DFT results

Crystal & Symmetry & Theory & Result \\
\hline
cubic Tc$_{12}$Fe$_{17}$ & I$\bar{4}$3m & DFT (r2SCAN) & density 9.05 g/cm³; energy above competing phases 157 meV/atom; cohesive energy 5.17 eV/atom; states at Fermi level 0.67 per eV per atom \\
monoclinic AgMgGaSe$_3$ & Cc & DFT (r2SCAN) & density 4.79 g/cm³; energy above competing phases 20 meV/atom; cohesive energy 3.33 eV/atom \\
tetragonal BaLaSb & I4/mmm & DFT (r2SCAN) & density 5.69 g/cm³; energy above competing phases 20 meV/atom; cohesive energy 3.92 eV/atom; states at Fermi level 0.93 per eV per atom \\
orthorhombic Hf$_3$BN$_2$ & Immm & DFT (r2SCAN) & density 12.90 g/cm³; energy above competing phases 10 meV/atom; cohesive energy 7.43 eV/atom; states at Fermi level 0.21 per eV per atom \\